Q: What does HISS give for N on O's site with added H near the interface of amorphous Al2O3 on amorphous InGa3Zn2O8 (6.3 Å into the amorphous InGa3Zn2O8 from interface 1) (remark: one site in one model; a metastable level in HSE06; the glass itself may hold the carrier; includes a wider rearrangement of the stack; an unsure charge correction; the same calculation in HSE06 missed its lab check)?
A: The ε(+3/+2) − E_VBM, a-InGa3Zn2O8 is 2.91 eV.

Q: What does HSE06 give for C substituting for O, with H added, near the a-HfO2/a-InGa3Zn2O8 interface (1.9 Å deep in a-InGa3Zn2O8, measured from interface 1) (remark: one site in one model; a metastable level; the glass itself may hold the carrier; the passivant doesn't stay bonded at the defect; includes a wider rearrangement of the stack; this method missed its lab check)?
A: The ε(+2/+1) − E_VBM, a-InGa3Zn2O8 is 1.94 eV.